HSE06-D3//r²SCAN+rVV10 run on atomic F adsorbed on AlN(0001), with three F for every four top Al atoms, coverage 1.00 per nm² (remark: not checked against measurements; the slab has an unscreened polarization field; a bond of the surface opens) finished: ΔE_ads (negative means binding) = -2.61 eV, adsorption energy relative to ½ F2 = -1.83 eV
rev-vdW-DF2 run on Cu(hfac)2 adsorbed on Al-terminated θ-CuAl2(001) precovered with 0.5 hfac per nm², 1.83 nm² cell, hfac: hexafluoroacetylacetonate (remark: this method missed its lab check on clean surfaces; an adsorbed state may be short-lived; it may split as it lands) finished: binding energy to the surface (negative if bound) = -5.82 eV, change in adsorption energy relative to the clean surface (positive = weaker binding) = 0.34 eV
rev-vdW-DF2//r²SCAN+rVV10 run on H2S adsorbed on α-cristobalite SiO2(101) with 4.9 F per nm², coverage 0.61 per nm², intact (remark: not checked against measurements) finished: ΔE_ads (negative means binding) = -0.21 eV
ωB97M-V//r²SCAN+rVV10 run on CO on chlorinated monoclinic HfO2(-111) with 2.3 terminal and 6.9 bridging Cl per nm², coverage 0.76 per nm², intact (remark: not checked against measurements) finished: ΔE_ads (negative means binding) = -0.17 eV
r²SCAN+rVV10//rev-vdW-DF2 run on adsorbed SiF4 on the Si termination of C49-TiSi2(021) (indexed with a < c < b) (remark: the same calculation in rev-vdW-DF2 missed its lab check) finished: binding energy to the surface (negative if bound) = -0.22 eV, energy of formation from HF(g), SiH4(g) and H2(g) = -5.76 eV
RPA@PBEsol//r²SCAN+rVV10 run on AlMe2Cl adsorbed on amorphous Al2O3 with 7.2 F per nm², coverage 0.90 per nm², intact (remark: not checked against measurements; one small patch, and a learned potential made the glass; counts from the monomer, though the vapour can be largely dimers; the surface is metastable, as it has a lower form; a bond of the surface opens) finished: ΔE_ads (negative means binding) = -1.74 eV
ωB97M-V//r²SCAN+rVV10 run on aniline adsorbed on fluorinated wurtzite ZnO(10-10), with 11.9 F per nm², coverage 0.75 per nm², intact (remark: not checked against measurements; the surface is metastable, as it has a lower form; a bond of the surface opens) finished: ΔE_ads (negative means binding) = -1.38 eV
HSE06-D3//r²SCAN+rVV10 run on iPrOH adsorbed on bare InP(110), coverage 0.68 per nm², intact (remark: the same calculation in r2SCAN+rVV10 missed its lab check) finished: ΔE_ads (negative means binding) = -1.14 eV